Simulation summary

DD-r²SCANH run on Zr2SOH2Br2 (space group Pm) finished: theoretical E_g (direct) = 3.934 eV, median of the optical transition energies = 7.173 eV
r2SCAN run on TiGeO4 (space group Cmmm) finished: theoretical E_g (direct) = 1.679 eV
r²SCAN+D4 run on Sr2CuO2I (space group R-3m), -2.4% isotropic strain within the (0001) plane finished: theoretical E_g (direct) = 2.963 eV
HSE06 run on RbCl2 (space group I4/mmm) finished: theoretical E_g (direct) = 4.250 eV, hole effective mass m_h* harmonically averaged over directions = 1.679 m_0
r2SCAN run on Pb4SnSTe4 (space group I4/mmm), -0.8% axial strain in the [001] direction finished: theoretical E_g (direct) = 0.544 eV
HSE06+D3 run on carbon ditelluride (CTe2) (space group Pbcn), +0.8% isotropic strain within the (001) plane finished: theoretical E_g (direct) = 1.659 eV, hole effective mass m_h* harmonically averaged over directions = 0.513 m_0, energy difference ΔE with respect to the unstrained lattice = 0.094 meV per atom, mean biaxial stress (tension positive) = 0.058 GPa
HLE17 run on C12H12N2Se2 (space group P-1) finished: theoretical E_g (direct) = 2.320 eV
HSE06 run on Al5NPAs3 (space group Imm2) finished: theoretical E_g (direct) = 1.765 eV
DSH run on scheelite-type SrMoO4 (space group I41/a), at 8 GPa finished: theoretical E_g (direct) = 6.789 eV
DD-r²SCANH run on carbon diselenide (CSe2) (space group Cmce) finished: theoretical E_g (direct) = 3.590 eV
HSE06 run on AgCNSe (space group Pnnm), -1.2% isotropic strain within the (010) plane finished: theoretical E_g (direct) = 3.125 eV
SCAN0 run on Ag2GeTe3 (space group Cmc21), -3% biaxial strain in the (100) plane finished: theoretical E_g (direct) = 1.478 eV